Calculated properties

formula	space group	system	method	remark	result
Cd3HgSeS3	Amm2	-	vdW-DF3-opt1	doubtful: the gap is so narrow that the bands may be inverted	hole mass (harmonic mean over directions) 0.087 m_e
Ni2Y3Zn	P4/mmm, No. 123	(101) facet, 12.9-Å-thick slab	DFT-HSE06	-	density of states within about 0.2 eV of the Fermi level 0.526 states/eV per atom
AlGa3I4S4	Cm, No. 8	-	r2SCAN+D3(BJ)	-	density 4.086 g/cm³; mean distance to the nearest neighbour 2.356 Å; lattice constant a 10.29 Å; lattice constant b 7.635 Å; lattice constant c 9.022 Å; β of the conventional cell 90.20 °
Sr2Sb2Te	-	(101) film, about 12 Å thick (on the ordered crystal's own axes), with Nb for the outermost Sb	DFT-PBEsol	-	mean distance to the nearest neighbour 3.086 Å; height between the outermost atoms 11.30 Å; distance from a replaced site to the nearest atom of the rest of the film 2.678 Å
Ag2FeSnS4	Fmm2	-	PBEsol+U	-	largest spin moment on one atom 3.565 μB
FePt2Sn4	P-1, No. 2	point defect Ni_Fe, on 1 of 4 sublattice sites	DFT-HSE06	-	substitution energy -0.4 eV
low-temperature monoclinic bismuth phosphate	-	point defect As_P, on 1 of 4 sublattice sites	DFT-r2SCAN	doubtful	substitution energy 4.0 eV
CrMnV2	Fm-3m, No. 225	(110) facet, 4.0-Å-thick slab	vdW-DF2	-	density of states within about 0.2 eV of the Fermi level 1.450 states/eV per atom
V2Te3	R-3	-	DFT-PBEsol	not the ground state	magnetic moment 0.7 μB/atom
Hg3STe2	C2, No. 5	point defect Sb_Te, on 1 of 8 sublattice sites	r2SCAN+D4	-	substitution energy 1.0 eV
Au3Mg2SnSr3	Amm2, No. 38	(010) facet, 13.5-Å-thick slab	DFT-r2SCAN	-	work function 2.8 eV
GeSSe9Sn4	Cm, No. 8	two-dimensional crystal, thickness of 2 layers	HSE06+D3(BJ)	-	theoretical band gap 1.1 eV
AcBrFI	R3m, No. 160	two-dimensional crystal, thickness of 3 layers	r2SCAN+D3(BJ)+SOC	-	theoretical band gap 3.6 eV
Al2MgPt4Y	-	slab cut parallel to the (11-20) plane, about 9 Å thick, orientation given in the ordered crystal's axes, with cadmium in place of the outermost magnesium	DFT-r2SCAN	-	density of states within about 0.2 eV of the Fermi level 0.430 states/eV per atom
STeW	-	point defect Mo_W (6-fold site) in a sheet, on 1 of 12 sublattice sites	DFT-r2SCAN	-	lattice constant a 3.371 Å; lattice constant b 5.798 Å; height between the outermost atoms 3.681 Å; mean distance from the doped site to its 6 nearest neighbours 2.534 Å; change in area per atom 0.067 %
BaCu2Si	Pmmn, No. 59	-	DFT-PBEsol	-	volume 20 Å³/atom
CoSi4	P3_121, No. 152	point defect Ir_Co, on 1 of 6 sublattice sites	DFT-HSE06	-	density of states within about 0.4 eV of the Fermi level 0.175 states/eV per atom
N4OSr8	F-43m, No. 216	(001) facet, 10.8-Å-thick slab	MACE-MPA-0+D3(BJ) (machine-learned potential)	-	surface energy 0.5 J/m2
Ta2N	P-31m	Ru substituting for Ta, 1 in 18	TM	doubtful: it includes the strain energy of another functional's geometry	substitution energy 2.1 eV
Ir7Rh	Fm-3m	Pt substituting for Ir (next to 10 Ir and 2 Rh), 1 in 28	DFT-HSE06	-	substitution energy 0.1 eV
β-tungsten monoboride	-	point defect Al_B, on 1 of 14 sublattice sites	SOGGA	-	substitution energy 3.2 eV
CoNiSnZr	F-43m, No. 216	(110) facet, 6.6-Å-thick slab	DFT-HSE06	-	theoretical band gap 0.0 eV
GdPtSi	I4_1md, No. 109	(110) facet, 7.2-Å-thick slab	DFT-r2SCAN	-	density of states within about 0.2 eV of the Fermi level 0.580 states/eV per atom; spin polarisation near the Fermi level 10.34 %; largest spin moment on one atom 6.858 μB
Ni4CuSe8	F-43m	(001) surface, 9.9 Å film	DFT (LDA)	-	work function 5.3 eV
AlInMgO4	Cm, No. 8	neutral point defect O_i, 28-atom supercell	DFT-HSE06	-	theoretical widest gap near the Fermi level 3.925 eV; theoretical gap between filled and empty levels 3.925 eV
InAlAsSb	R3m	(11-20) surface, 4.3 Å film	DFT-PBEsol	-	theoretical band gap 1.5 eV
S8Ta2VW	P-6m2, No. 187	point defect P_S (site 4 of 4), on 1 of 24 sublattice sites	r2SCAN-L	doubtful	spin polarisation near the Fermi level -12.81 %; net spin moment of the cell 5.653 μB
AsBeGeP	I2_12_12_1, No. 24	point defect C_P, on 1 of 16 sublattice sites	DFT-r2SCAN	-	theoretical widest gap near the Fermi level 0.959 eV; theoretical gap between filled and empty levels 0.000 eV
MgNaO2Rb	-	slab cut parallel to the (001) plane, around 9 Å in thickness, indices relative to the ordered structure's axes	DFT (LDA)	-	electron affinity 2.2 eV
Pt4Ta3	I4/mmm, No. 139	(110) facet, 7.1-Å-thick slab	DFT-r2SCAN	-	work function 4.8 eV
boron monoselenide	-	point defect C_B in a sheet, on 1 of 32 sublattice sites	DFT-r2SCAN	-	substitution energy 3.5 eV
In4Se8Sn	R3m, No. 160	point defect P_Se (next to 3 In), on 1 of 16 sublattice sites	DFT-r2SCAN	-	substitution energy 2.5 eV